Simulation summary

[r2SCAN+U] Mg₃₀SnVO₃₂ (P4/mmm, no. 123): density-of-states mass of conduction electrons = 0.42 m₀, effective density of states at the conduction band edge at room temperature = 6.9e+18 cm⁻³, energy separation to the next conduction band of the same spin = 1.01 eV, energy separation to the opposite-spin conduction band minimum = 0.05 eV, mh = 4.1 m₀, hole DOS effective mass = 3.2 m₀
[r²SCAN] ZrTi₂NiPd₃As₄ (Pm, no. 6): ⟨V_Bader⟩(Zr) = 13.6 Å³, ⟨V_Bader⟩(Ti) = 10.5 Å³, ⟨V_Bader⟩(Ni) = 13.0 Å³, ⟨V_Bader⟩(Pd) = 18.1 Å³, ⟨V_Bader⟩(As) = 20.3 Å³
[r²SCAN] Fe₃Co₅ (Fmmm, no. 69): product of resistivity and electron mean free path along the least favourable axis = 7.26 ×10⁻¹⁶ Ω m², degree of spin polarization of the current = 60 %
[HSE] SrLaSi₄N₇ (P6₃mc, no. 186): theoretical electronic band gap = 3.66 eV